We ran HSE06 on H4Hg2N2BrCl [Pmm2] (-2.4% biaxial strain in the (001) plane) and found that its lattice parameter a is 4.398 Å, its b is 6.699 Å, its c is 5.471 Å, its crystal density is 5.651 g cm⁻³, its average nearest-neighbor distance is 1.528 Å and its shortest H–X distance (X in the first shell) is 1.021 Å. We ran HSE06 on InGaAl5P7 [R3m] and found that its formation energy from the elements is -0.63 eV/atom. When Na3TaO4 [I-42m] is calculated with HSE06, the theoretical bandgap energy is 5.37 eV. When CH4N2Se [Pmc21] is calculated with r²SCAN+D3(BJ), the CBM effective mass is 2.10 m_0. When VMoFe2As4 [Pm] is calculated with PET-OMat-S (machine-learned potential), the bulk modulus K is 128 GPa. When Co3Ni2Cu2 [C2/m] is calculated with PBEsol, the N(E) within ~0.2 eV of EF is 1.022 states/eV per atom, the electron spin polarization in an energy window around EF is -67.38 % and the largest local magnetic moment (spin contribution) is 1.637 Bohr magnetons. When C24H16S2 [P21/c] (at 1 GPa) is calculated with r²SCAN+D3(BJ)-ATM, the theoretical minimum direct band gap is 1.923 eV. When Mn2FeCoNi2 [P3m1] (+1.5% shear strain between [11-20] and [1-100]) is calculated with PBEsol+DMFT, the largest screened d-shell local moment in the paramagnetic phase is 3.468 Bohr magnetons and the maximum short-time (τ = 0) d-shell moment is 3.640 Bohr magnetons. When CsHfI3 [P63/mmc] is calculated with LDA, the N(E) within ~0.2 eV of EF is 0.579 states/eV per atom. We ran LDA on 6R-TaS2 (-1.5% biaxial strain in the (0001) plane) and found that its N(E) within ~0.2 eV of EF is 0.549 states/eV per atom. When Bi7SbTe12 [Pm] is calculated with PET-OMAD-S+D3(BJ) (machine-learned potential), the G_VRH is 17.91 GPa, the aggregate Young's modulus Y (VRH) is 47.14 GPa, the Hill-averaged Poisson ratio is 0.316, the longitudinal sound speed in the polycrystalline material is 2.808 km s⁻¹, the aggregate shear-wave velocity VS is 1.456 km s⁻¹ and the ΘD (elastic) is 155.1 K. We ran PET-MAD-S 1.6 (machine-learned potential) on LiLuH4 [I41/a] and found that its cell volume per atom is 9.9 Å³/atom. When BiMoN3 [Ama2] is calculated with HSE06, the maximum distance from N to its first-shell neighbors is 2.087 Å. When Hf3Pt [Cmcm] is calculated with N12, the formation energy from the elements is -0.53 eV/atom. When EuNi4Sb2 [R-3m] is calculated with HISS, the magnetic moment is 1.16 μB per atom. When CH6F6N3Sb [R-3m] is calculated with rVV10 (remark: doubtful), the hole conductivity effective mass (directional harmonic mean) is 5.700 m_0. We ran HSE06 on B2PAs [R3m] (-1.2% biaxial strain in the (10-10) plane) and found that its theoretical minimum direct band gap is 3.723 eV and its hole conductivity effective mass (directional harmonic mean) is 0.251 m_0. When FeRhF5 [C2/c] is calculated with PBE+U, the largest local magnetic moment (spin contribution) is 3.780 Bohr magnetons. We ran PBEsol on K2LiGaF6 [Fm-3m] (at 5 GPa) and found that its cell volume per atom is 11.7 Å³/atom. When Ti3Te4 [C2/m] is calculated with PET-OMat-S (machine-learned potential), the formation energy from the elements is -0.73 eV/atom. When Pd2AuMg [P42/mmc] (+1% uniaxial strain along [110]) is calculated with EAM (force field), the strain energy per atom is 0.367 meV/atom and the uniaxial stress (tension positive) is 0.731 GPa. When VCd3 [Pm-3m] (on the lattice of NbCd3) is calculated with r²SCAN+SOC, the N(E) within ~0.2 eV of EF is 0.671 states/eV per atom, the largest local magnetic moment (spin contribution) is 2.694 Bohr magnetons and the magnitude of the largest atomic orbital magnetic moment is 0.073 Bohr magnetons. We ran PBEsol on Ti3WCoAl5 [P4mm] and found that its cell volume per atom is 14.7 Å³/atom. When InCuFe2S4 [I-42m] (-0.75% biaxial strain in the (001) plane) is calculated with PBEsol, the N(E) within ~0.2 eV of EF is 0.869 states/eV per atom, the largest local magnetic moment (spin contribution) is 2.684 Bohr magnetons, the strain energy per atom is 0.563 meV/atom and the direction-averaged in-plane stress σip (positive for tension) is -0.474 GPa. When LiLuNiSi [F-43m] is calculated with PET-OMat-S (machine-learned potential), the formation energy from the elements is -0.57 eV/atom. We ran PBEsol on WRu4NiAl2 [R-3m] (+2.4% biaxial strain in the (10-10) plane) and found that its N(E) within ~0.2 eV of EF is 0.731 states/eV per atom, its strain energy per atom is 20.68 meV/atom and its direction-averaged in-plane stress σip (positive for tension) is 9.947 GPa. We ran MS-PBEl on C4H4I2 [P-1] and found that its CBM effective mass is 1.83 m_0. We ran HSE06+BSE on wolframite InNbO4 and found that its binding energy E_bind of the lowest momentum-direct exciton is 0.550 eV, its spectral position of the lowest-energy bright exciton is 4.546 eV and its real part of the complex refractive index at 589 nm with excitonic effects is 2.303. When PtPdNiSi3 [Pm] is calculated with SevenNet-0 (machine-learned potential), the cell volume per atom is 13.7 Å³/atom. When As2S2Se [R-3m] (-0.75% biaxial strain in the (0001) plane) is calculated with PET-MAD-S 1.6+D3(BJ) (machine-learned potential), the cell volume per atom is 21.0 Å³/atom. We ran PBEsol on WNb2Cr2N5 [Imm2] and found that its cell volume per atom is 9.6 Å³/atom. When Mg2La2Sb2N [I4/mmm] is calculated with HSE06, the bulk modulus K is 64 GPa.